DFT results

otherwise H-saturated Ge(001)(2×1), reaction C3H7* → H* + C3H6(g) (β-hydride elimination; the group's β H atom goes to the Ge atom that bore the alkyl) at the two atoms of one dimer (Ge-C3H7 and Ge-H), in-plane supercell area 2.56 nm² by r2SCAN+rVV10 → H-Ge bond length of the newly formed bond in the product 1.54 Å